First-principles data

[PET-OMat-S (machine-learned potential)] Si5Sn [P3m1, no. 156]: shear modulus (Hill average) = 47.31 GPa, Young's modulus (Hill average) = 116.9 GPa, elastic constant C11 = 139.1 GPa, elastic constant C12 = 43.52 GPa, elastic constant C13 = 33.09 GPa, elastic constant C33 = 166.1 GPa